Computed values

the methanol/Ru(10-10) adsorption system with a clean substrate surface (molecular adsorption, coverage 1.09 nm⁻²) was studied in r2SCAN+rVV10 (remark: this method missed its lab check), where its binding energy to the surface (negative if bound) equals -1.07 eV.